{"formula": "Ti7Ge16WO48", "sg": "No. 1", "case": "(110)-oriented surface", "xc": "DFT (r2SCAN)", "surface energy γ [J/m²]": 0.8}
{"formula": "SrNd2Ga2O7", "sg": "No. 63", "case": "(311)-oriented surface", "xc": "DFT (r2SCAN)", "surface energy γ [J/m²]": 1.3}
{"formula": "TiSi15C16", "sg": "P3m1", "case": "(10-10) surface", "xc": "DFT (r2SCAN)", "surface energy γ [J/m²]": 2.4}
{"formula": "PtSi2", "sg": "No. 64", "case": "(311)-oriented surface", "xc": "DFT (r2SCAN)", "surface energy γ [J/m²]": 0.8}